Simulation summary

Formula & Symmetry & System & Functional & Remark & Result \\
\hline
Ga2Al2P3As & Cmm2 & - & HSE06 & - & unit-cell parameter a 7.804 Å; b 7.803 Å; lattice parameter c 5.514 Å; density ρ 3.573 g/cm^3; mean nearest-neighbor separation 2.381 Å; mean Al–neighbor distance (4 nearest neighbors) 2.387 Å \\
Al$_2$Ag$_2$Ba & P4/nmm, No. 129 & (1 0 0) facet, 6.9 Å thick & r2SCAN+SOC & - & electronic DOS in a window of about ±0.2 eV centered on the Fermi energy 0.611 states/eV per atom \\
CaBSi & P$\bar{6}$m2, No. 187 & (11$\bar{2}$0) facet, 10.6 Å thick & r²SCAN & - & surface energy γ 1.51 J m⁻² \\
SnRuCe & C2/m, No. 12 & (0 0 1) facet, 9.6 Å thick & GGA-PBEsol & doubtful: the average over energy may be far from the value at the Fermi level itself, and can even change the other way & electronic DOS in a window of about ±0.2 eV centered on the Fermi energy 1.067 states/eV per atom \\
Rh3Cu4 & I4/mmm & (110) surface, 9.4 Å film & r²SCAN & - & electronic DOS in a window of about ±0.2 eV centered on the Fermi energy 1.251 states/eV per atom \\
Ag$_4$Mg$_7$Ca$_3$ & C2/m, No. 12 & Mg-site Pb (Pb$_\text{Mg}$) (site 4 of 4), sublattice concentration 1/21 & r²SCAN & - & electronic DOS in a window of about ±0.4 eV centered on the Fermi energy 0.484 states/eV per atom \\
CaLa2Ni2 & Cmmm & (100) surface, 8.3 Å film & r²SCAN & - & E$_{vac}$ − E$_F$ 2.30 eV \\
Hf2CrIn & P4/mmm & (110) surface, 4.6 Å film & GGA-PBEsol & - & surface energy γ 1.83 J m⁻² \\